Computed values

Crystal & Symmetry & Case & Method & Result \\
\hline
Mo3Co2N & P4132, No. 213 & (110) surface, Mo termination above Mo2N2 and, on the other side, 2 Mo termination above Co2N & r²SCAN & average surface formation energy 2.90 J/m²; mean tensile surface stress τ (in-plane average) 1.8 N/m \\
Sc2Ir5SiB2 & P4/mbm, No. 127 & (311) surface, 2 Ir termination above B and, on the other side, B termination above ScIr & r²SCAN & average surface formation energy 2.08 J/m²; mean tensile surface stress τ (in-plane average) 3.1 N/m \\
ordered ZnGe0.5Si0.5P2 & I-4, No. 82 & (110) surface, ZnGeP2 termination above ZnSiP2 and, on the other side, ZnSiP2 termination above ZnGeP2 & r²SCAN & average surface formation energy 0.93 J/m²; empty surface state depth below EC 0.51 eV; mean tensile surface stress τ (in-plane average) 0.7 N/m \\
Ge5AsTe4 & I4/mmm, No. 139 & (103) surface, Ge termination above Te and Ge and, on the other side, Te termination above Ge & r2SCAN+rVV10 & average surface formation energy 0.38 J/m²; mean tensile surface stress τ (in-plane average) 1.1 N/m \\
Ir6Sn5B2 & P-62m, No. 189 & (10-11) surface, half a plane of Sn termination above Ir and, on the other side, half a plane of Sn termination above Ir2SnB & r²SCAN & average surface formation energy 1.62 J/m²; mean tensile surface stress τ (in-plane average) 2.0 N/m \\
Heusler ScCu2Ga & Fm-3m & (100) surface, ending in 2 Cu over ScGa and, on the other side, ending in ScGa over 2 Cu & r²SCAN & average surface formation energy 1.71 J/m²; mean tensile surface stress τ (in-plane average) 2.7 N/m \\
parkerite (Ni3Bi2S2) & - & (111) surface, Ni termination above S and, on the other side, S termination above Ni & r²SCAN & average surface formation energy 0.61 J/m²; mean tensile surface stress τ (in-plane average) 0.9 N/m \\
SrCaCoF7 & Pnma & (010) surface, ending in F over F and SrCaCoF3 & r2SCAN+U & average surface formation energy 0.40 J/m²; filled surface-state level above Ev 0.55 eV; mean tensile surface stress τ (in-plane average) 0.7 N/m \\
LaAg8Al4 & I4/mmm & (100) surface, ending in half a plane of Ag over Ag and 4 Al and, on the other side, ending in half a plane of Ag over LaAg4 & r²SCAN & average surface formation energy 1.15 J/m²; mean tensile surface stress τ (in-plane average) 1.2 N/m \\
Zr3NiPt2ZnAl2 & Amm2, No. 38 & (011) surface, Zn termination above ZrNiAl and, on the other side, Pt termination above Zr & r²SCAN & average surface formation energy 2.02 J/m²; mean tensile surface stress τ (in-plane average) 0.4 N/m \\
Ti6Ge5 & Ibam & (010) surface, ending in Ge over Ti and, on the other side, ending in Ti over Ge & r²SCAN & average surface formation energy 1.63 J/m²; mean tensile surface stress τ (in-plane average) 1.9 N/m \\
Y3Pd20P6 & Fm-3m, No. 225 & (100) surface, 4 Pd termination above 4 Pd and P and, on the other side, YPd4P4 termination above 4 Pd & r²SCAN & average surface formation energy 1.44 J/m²; mean tensile surface stress τ (in-plane average) 1.7 N/m \\
Bi6MgNb3O18 & P1 & (001) surface, ending in 2 O over 2 Bi and, on the other side, ending in O over O and Nb2O & r²SCAN & average surface formation energy 0.64 J/m²; mean tensile surface stress τ (in-plane average) 1.6 N/m \\
NdPtSn & P-62m & (0001) surface, ending in Pt2Sn3 over Nd3Pt and, on the other side, ending in Nd3Pt over Pt2Sn3 & r²SCAN & average surface formation energy 1.44 J/m²; mean tensile surface stress τ (in-plane average) 1.4 N/m \\
AlTi4N3 & P63/mmc & (0001) surface, ending in Al over Ti and, on the other side, ending in Ti over N & r²SCAN & average surface formation energy 2.47 J/m²; mean tensile surface stress τ (in-plane average) 1.7 N/m \\
NbNi4Rh & F-43m, No. 216 & (110) surface, 2 Ni termination above NbNi2Rh and, on the other side, NbNi2Rh termination above 2 Ni & r²SCAN & average surface formation energy 2.60 J/m²; mean tensile surface stress τ (in-plane average) 2.1 N/m \\
V3GaC2 & P63/mmc, No. 194 & (0001) surface, V termination above C and, on the other side, Ga termination above V & r²SCAN & average surface formation energy 2.40 J/m²; mean tensile surface stress τ (in-plane average) 0.6 N/m \\
NbFe4Ru & F-43m & (111) surface, ending in Ru over Fe and, on the other side, ending in 3 Fe over Nb & r²SCAN & average surface formation energy 2.62 J/m²; mean tensile surface stress τ (in-plane average) 1.8 N/m \\
LaRu2As2 & I4/mmm & (001) surface, ending in As over 2 Ru and, on the other side, ending in La over As & r²SCAN & average surface formation energy 0.88 J/m²; mean tensile surface stress τ (in-plane average) -0.1 N/m \\
Y5Zr3N8 & R-3m, No. 166 & (0001) surface, half a plane of Y termination above 4 N & r²SCAN & average surface formation energy 2.46 J/m²; mean tensile surface stress τ (in-plane average) 1.3 N/m \\
Hf8C5N3 & R-3m, No. 166 & (0001) surface, CN (out of CN3) termination above 4 Hf and, on the other side, 2 N (out of CN3) termination above 4 Hf & r²SCAN & average surface formation energy 3.40 J/m²; mean tensile surface stress τ (in-plane average) -1.4 N/m \\
Ba2SnSbSe5 & Cmc21, No. 36 & (001) surface, Se termination above Sn and, on the other side, Se termination above Sb and Se & r2SCAN+rVV10 & average surface formation energy 0.47 J/m²; mean tensile surface stress τ (in-plane average) 0.5 N/m \\
AlCr5Se8 & F-43m & (111) surface, ending in half a plane of Cr over Al and, on the other side, ending in half a plane of Cr over Cr and 4 Se & r²SCAN & average surface formation energy 0.65 J/m²; mean tensile surface stress τ (in-plane average) 0.5 N/m \\
La2ZnAl & P4/mmm & (100) surface, ending in 2 La over ZnAl and, on the other side, ending in ZnAl over 2 La & r²SCAN & average surface formation energy 1.16 J/m²; mean tensile surface stress τ (in-plane average) 0.8 N/m \\
NbMo7 & P4/mmm, No. 123 & (101) surface, half a plane of Mo termination above NbMo and, on the other side, half a plane of Mo termination above 2 Mo and 2 Mo & r²SCAN & average surface formation energy 3.26 J/m²; mean tensile surface stress τ (in-plane average) 1.9 N/m \\
Sr2Cu3O4Br2 & I4/mmm, No. 139 & (112) surface, Cu2O2 termination above Sr and, on the other side, Sr termination above CuO2Br2 & r²SCAN & average surface formation energy 0.75 J/m²; mean tensile surface stress τ (in-plane average) 1.3 N/m \\
W2NiP3 & C2/m, No. 12 & (100) surface, P termination above 2 Ni and, on the other side, P termination above W2P & r²SCAN & average surface formation energy 1.53 J/m²; mean tensile surface stress τ (in-plane average) 2.0 N/m \\
Mg3MnNi2 & Fd-3m, No. 227 & (110) surface, half a plane of Ni termination above 2 Mg and, on the other side, half a plane of Ni termination above Mg2MnNi2 & r²SCAN & average surface formation energy 1.38 J/m²; mean tensile surface stress τ (in-plane average) 0.6 N/m \\
ZnGeAsP & Cc, No. 9 & (110) surface, half a plane of As termination above Zn and, on the other side, half a plane of As termination above Zn, As and Ge & r²SCAN & average surface formation energy 0.87 J/m²; empty surface state depth below EC 0.76 eV; mean tensile surface stress τ (in-plane average) 2.2 N/m \\
AgGeSiP3 & Cm & (001) surface, ending in P over Ge and, on the other side, ending in Ag over P & r²SCAN & average surface formation energy 0.67 J/m²; mean tensile surface stress τ (in-plane average) 1.7 N/m \\
ordered ScTiSb0.5As0.5 & I4mm, No. 107 & (101) surface, Sc termination above As and, on the other side, Ti termination above Sc & r²SCAN & average surface formation energy 1.54 J/m²; mean tensile surface stress τ (in-plane average) 0.6 N/m \\
Ga4As3N & P-43m, No. 215 & (111) surface, half a plane of Ga termination above 3 Ga and, on the other side, half a plane of Ga termination above As3N & r²SCAN & average surface formation energy 0.91 J/m²; mean tensile surface stress τ (in-plane average) 1.5 N/m \\